First-principles data

compound & space group & case & method & remark & result \\
\hline
gaseous AsCl2(NEtMe) & - & name: dichloro(ethylmethylamino)arsine & binary-encounter-Bethe (BEB) theory on Hartree-Fock orbitals with an ωB97M-V threshold & this method missed its lab check & total electron ionization (EI) cross-section maximum 19.5 Å² \\
fluorinated bixbyite Y2O3(111), with 9.3 F per nm² & - & etch step *YF2 + *O + HF(g) + HF(g) → *YF2-F + *O-H + HF(g) (HF splitting its H-F bond over YF2 and O, with a second HF as the proton's relay), at a site with one Y that starts bonded to O at 2.20, O at 2.22, O at 2.28, O at 2.33, F at 2.29 and F at 2.38 Å, 1.94 nm² cell & HSE06-D3(BJ)//r2SCAN+rVV10 & one edge is a state of the slab's back; the surface has many forms, and lower ones may exist & computed pre-reaction bandgap of the thin slab with surface states 4.44 eV; slab HOMO energy vs. vacuum before the reaction step -6.30 eV; lowest unoccupied orbital energy of the initial slab on the absolute vacuum scale -1.87 eV; computed electronic gap of the thin product slab (surface states included, no gas-phase products present) 4.42 eV; top of the slab's occupied states relative to vacuum at the end of the step, with any evolved gas removed -6.63 eV; lowest unoccupied energy level of the slab relative to vacuum after the reaction step and removal of any gaseous product -2.20 eV \\
theta-Al2O3 & - & complex formed by substitutional Hf on the Al site and substitutional Si on the Al site, charge +1, spin 1/2, on the Al site with 4 O at a mean 1.77 Å and the Al site with 6 O at a mean 1.93 Å, about Cs symmetry, nucleus: Hf with 6 O at 2.03 to 2.25 Å, part of the defect and with the most spin & hybrid DFT (HSE06) & hardly checked against measurements for such a metal; this charge is never the stable one; the orbital term is left out, and may be large; the isotropic part lacks core polarization & ¹⁷⁷Hf principal hyperfine coupling constant (smallest in magnitude) 210 MHz; hafnium-177 hyperfine interaction tensor eigenvalue with the middle absolute value 236 MHz; largest-magnitude principal value of the ¹⁷⁷Hf hyperfine tensor 251 MHz \\
monoclinic HfO2(001) after amination, with bridge-bonded NH2 at 3.8 nm⁻² and bridge-bonded OH at 3.8 nm⁻² & - & O atom (bonded to C, and to Hf of the surface; accepting an H bond from N) of intact adsorbed HCOOH, coverage 0.95 × 10¹⁴ cm⁻² & r2SCAN+rVV10 & the surface is metastable, as it has a lower form; at best metastable, as a reacted form is lower & d(O–C) 1.22 Å; adsorbate–substrate bond distance d(O–Hf) 2.38 Å; length of the hydrogen bond accepted from nitrogen, measured between H and the acceptor 2.21 Å; z coordinate relative to the highest non-hydrogen atom of the slab without adsorbate 0.9 Å \\
amorphous In-Zn oxide (In:Zn = 1:5) & - & O atom (bonded to 1 In and 3 Zn at 1.93 to 2.10 Å), defect-free, quenched sample 6 & LAK on r2SCAN geometries & such values missed their lab check; a learned potential made the glass & electric quadrupole coupling constant C_Q of the O-17 nucleus 2.36 MHz \\
Ir1 O2 & P42/mnm, no. 136 & bound Cl–vacancy pair, with the vacancy on the O site,, Cl coordinated by 3 Ir and 5 O, vacancy formation energy included, Cl from HCl releasing H2, removed O referenced to elemental O & RPBE on rescaled r2SCAN geometries & not checked against measurements & solution energy without ZPE correction 3.92 eV; solution energy E_sol with r²SCAN ZPE 3.94 eV \\
α-quartz SiO2 & P3221 & Zr on Si's site next to interstitial Cu, charge 0, spin 1/2, about C1 symmetry, nucleus: Cu with 3 O at 2.13 to 2.44 Å and 1 Zr at 2.61 Å, part of the defect and with the most spin & PBEsol on HSE06 geometries & transition-metal guests' couplings missed their lab check; this charge is never the stable one; much of the isotropic part may be the PAW potential's error; the orbital term is left out, and may be large & A_iso(⁶³Cu) 4247 MHz \\
amorphous In-Ga-Zn oxide (In:Ga:Zn = 2:1:1) & - & In atom (with a share of the trapped electrons; neighbours O at 2.16, 2.24, 2.26 and 2.27 Å; nearest metal In at 2.87 Å; 1.71 Å from the defect) at an O vacancy with one H 2.6 Å away (charge -1; as H on metal; the missing O was bonded to 3 In; the metals nearest to the vacant site are In at 1.7 Å, In at 1.8 Å, In at 2.3 Å, In at 3.1 Å and Ga at 3.4 Å) & DFT (r2SCAN) & a learned potential made the glass; it may ionize in a larger cell; metals trap two of the electrons, and in HSE06 such forms are almost never as stable as charge +1 & number of s electrons gained within the atom's sphere on introducing the defect 0.14 \\
Si(100)-(2×1), with one F on each dimer atom & - & etch step (*O)2(*SiF)SiF + F(g) → (*O)2SiF2 + *SiF• (F• breaking the Si-Si dimer bond; O inserted in two of its back bonds), 1.18 nm² cell & r2SCAN+rVV10 & - & ΔZPE of reaction (separated reactants → product) 0.07 eV \\
AlN & P63mc & ordered alloy with Sn on 1 of 8 Al sites, wurtzite structure, neutral Al7SnN8 cell of symmetry Cm, in tension along [0001], other stresses relaxed & DFT (r2SCAN) & the cell distorts with no load, and only one orientation of that was followed & elastic strain energy per atom under a tensile strain of 1% 1.1 meV per atom; elastic strain energy per atom under a tensile strain of 2.5% 6.6 meV per atom; elastic strain energy per atom under a tensile strain of 5% 26.3 meV per atom; elastic strain energy per atom under a tensile strain of 7.5% 58.2 meV per atom; elastic strain energy per atom under a tensile strain of 10% 100.4 meV per atom; elastic strain energy per atom under a tensile strain of 11.2% 124.3 meV per atom \\
m-ZrO2 & - & complex formed by substitutional Mg on the Zr site and substitutional N on the O site, charge 0, spin 1/2, on the O site with 3 Zr at a mean 2.09 Å, about C1 symmetry, nucleus: Zr with 6 O at 2.05 to 2.31 Å and 1 N at 2.26 Å, 2.26 Å from the atom with the most spin & r2SCAN on HSE06 geometries & - & ⁹¹Zr quadrupole coupling constant CQ -29.8 MHz; local spin population from Voronoi analysis -0.005 electrons \\
Ge dangling bond with three Ge back-bonds in the near-interface region of Ge(001) covered by GeO2 & - & 1.5 Å into the Ge from interface 2, total charge 0, reaction: Ge-H + H′2 → Ge-H′ + HH′ & DFT (r2SCAN) & one path at one site in one model; not checked against measurements & Ea,fwd 1.85 eV; ETS − EFS 1.84 eV; ΔE = E_final − E_initial 0.01 eV \\
β-phase Si3N4(0001) with surface group densities of 6.0 nm⁻² (NH2) and 6.0 nm⁻² (NH) & - & reaction Ni(CO)4 → Ni(CO)3* + CO (neutral ligand's displacement), 1.50 nm² surface cell & transition-state theory on ωB97M-V//r2SCAN+rVV10 & not checked against measurements & log10 of the rate coefficient in s⁻¹ for crossing the barrier out of the adsorbed state at 300 °C 6.4; log10 of the rate coefficient in s⁻¹ for crossing the barrier out of the adsorbed state at 400 °C 7.6 \\
Al3 Ir1 & P63/mmc, no. 194 & freestanding [10-10]-oriented nanowire, 0.56 nm in diameter,, 12-atom Al9Ir3 repeat unit & RPBE on rescaled r2SCAN geometries & not checked against measurements; partly reconstructed from the ideal cut & energy ΔE above the bulk crystalline phase (T = 0 K) 1.032 eV/atom; (E − E_bulk)/A at 0 K (A the nominal surface area) 1.49 J m⁻² \\
3C-SiC & F-43m & B on C's site, net spin 2 μB at charge +1 and 1 μB at charge 0 & hybrid DFT (HSE06) & from an extrapolated curve; such barriers missed their lab check, and real ones can be far lower & electron capture barrier Eb (classical, CCD, initial charge state q = +1) 1.65 eV; non-radiative electron-capture barrier by Marcus theory, starting from charge state +1 2.19 eV; classical activation energy for hole capture at charge 0, from the CC diagram 0.02 eV; activation barrier for capture of a hole at charge 0, Marcus model 0.02 eV \\
protonolysis reaction ZrH2Cl2(g) + H2(g) → ZrH3Cl(g) + HCl(g) & - & - & collision-limit rate theory on PBE0-D3(BJ)//ωB97X-D3(BJ) & the same calculation in ωB97M-V missed its lab check on rates; no saddle was found, and the real rate may be far lower & common logarithm of an upper bound on the second-order rate coefficient in cm³ molecule⁻¹ s⁻¹ at 100 °C in the infinite-pressure limit -37.3; common logarithm of an upper bound on the second-order rate coefficient in cm³ molecule⁻¹ s⁻¹ at 200 °C in the infinite-pressure limit -31.1; common logarithm of an upper bound on the second-order rate coefficient in cm³ molecule⁻¹ s⁻¹ at 300 °C in the infinite-pressure limit -27.1; common logarithm of an upper bound on the second-order rate coefficient in cm³ molecule⁻¹ s⁻¹ at 400 °C in the infinite-pressure limit -24.3 \\